DFT results

When amorphous Pr0.9Ti0.1O0.94N0.4 on 4H-SiC is calculated with DFT (r2SCAN) (remark: a learned potential made the glass), the dielectric layer mass density is 5.886 g cm⁻³ and the ε_inf (insulator) is 4.932.
We ran DFT (r2SCAN) on a-Ta0.7Si0.3O2.35 on GaN (remark: a learned potential made the glass) and found that its dielectric layer mass density is 5.440 g cm⁻³ and its ε_inf (insulator) is 3.288.
We ran DFT (r2SCAN) on a-ZrO1.71N0.19 on WSe2 monolayer (remark: a learned potential made the glass; this method failed its lab check) and found that its dielectric layer mass density is 5.186 g cm⁻³ and its ε_inf (insulator) is 4.748.
We ran DFT (r2SCAN) on amorphous La1O1.29N0.14 on GaN (remark: a learned potential made the glass) and found that its dielectric layer mass density is 6.147 g cm⁻³ and its ε_inf (insulator) is 4.568.
When a-Sc0.5Ti0.5O1.27N0.32 on WS2 monolayer is calculated with DFT (r2SCAN) (remark: a learned potential made the glass; this method failed its lab check), the dielectric layer mass density is 3.667 g cm⁻³ and the ε_inf (insulator) is 5.221.
We ran DFT (r2SCAN) on a-Ga0.7Ti0.3O1.65 on InGaAs2 (remark: a learned potential made the glass; this method failed its lab check) and found that its dielectric layer mass density is 4.317 g cm⁻³ and its ε_inf (insulator) is 3.647.
When a-Be0.8Ta0.2O1.11N0.12 on Ge is calculated with DFT (r2SCAN) (remark: a learned potential made the glass; this method failed its lab check), the dielectric layer mass density is 4.540 g cm⁻³ and the ε_inf (insulator) is 3.350.
When amorphous SrTiO3 on AlGaAs2 is calculated with DFT (r2SCAN) (remark: a learned potential made the glass; this method failed its lab check), the dielectric layer mass density is 3.831 g cm⁻³ and the ε_inf (insulator) is 3.481.
We ran DFT (r2SCAN) on a-Y0.7Al0.3O1.29N0.14 on 4H-SiC (remark: a learned potential made the glass) and found that its dielectric layer mass density is 4.453 g cm⁻³ and its ε_inf (insulator) is 3.676.
We ran DFT (r2SCAN) on a-B0.8Y0.2O1.5 on 4H-SiC (remark: a learned potential made the glass) and found that its dielectric layer mass density is 2.598 g cm⁻³ and its ε_inf (insulator) is 2.465.
When a-Al2Si2O7 on WS2 monolayer is calculated with DFT (r2SCAN) (remark: a learned potential made the glass; this method failed its lab check), the dielectric layer mass density is 2.375 g cm⁻³ and the ε_inf (insulator) is 2.264.
When a-Zr0.6La0.4O1.8 on Si3Ge is calculated with DFT (r2SCAN) (remark: a learned potential made the glass; this method failed its lab check), the dielectric layer mass density is 5.689 g cm⁻³ and the ε_inf (insulator) is 4.387.